Calculated properties

hybrid DFT (HSE06) run on theta-alumina, Al vacancy defect (VAl), charge -1, spin 1, on the Al site with 4 O at a mean 1.77 Å, about C2h symmetry, nucleus: Al with 4 O at 1.73 to 1.80 Å, 3.2 Å from the atom with the most spin, mean of 2 alike (remark: the isotropic part lacks core polarization) finished: principal ²⁷Al hyperfine value (smallest in size) = 0.37 MHz, principal ²⁷Al hyperfine value (middle in size) = -0.49 MHz, principal ²⁷Al hyperfine value (largest in size) = -0.53 MHz